Calculated properties

DFT (LDA) run on Zn2Cd2SeTe3 (Amm2) finished: formation enthalpy = -0.31 eV per atom
TPSS run on strontium diphosphate (No. 12) (remark: doubtful: it includes the strain energy of another functional's geometry) finished: formation enthalpy = -2.76 eV per atom
DFT-PBEsol run on Rb₃KSe₂ (No. 115) finished: formation enthalpy = -1.06 eV per atom
DFT-PBEsol run on K₂SeSO₅ (No. 1) finished: formation enthalpy = -1.46 eV per atom
DFT (LDA) run on MoTaCN (No. 157) (remark: doubtful: it includes the strain energy of another functional's geometry) finished: formation enthalpy = -0.70 eV per atom
MACE-MPA-0 (machine-learned potential) run on RhCu₃Ag (No. 8) finished: formation enthalpy = 0.11 eV per atom
DFT-PBEsol run on LiYF4 (P4/mmm) finished: formation enthalpy = -3.71 eV per atom
DFT (LDA) run on NaLiTe (No. 189) (remark: doubtful: it includes the strain energy of another functional's geometry) finished: formation enthalpy = -1.02 eV per atom
hybrid DFT (HSE06) run on Pd₆Ag₂B (No. 225) (remark: doubtful: it includes the strain energy of another functional's geometry) finished: formation enthalpy = -0.29 eV per atom
DFT-PBEsol run on HfNb2Si2C5 (R3m) finished: formation enthalpy = 0.07 eV per atom
optB88-vdW run on Sn₃TeSe₅ (No. 156) finished: formation enthalpy = -0.25 eV per atom
MS1 run on MgPdTe (No. 216) finished: formation enthalpy = -0.76 eV per atom